With PBEsol+D3(BJ), we obtain for Bi7SbS12 (Pm, monoclinic) (remark: doubtful: it includes the strain energy of another functional's geometry) an energy of mixing from Sb2S3 and Bi2S3 in the Pnma structure of 0.244 meV/atom.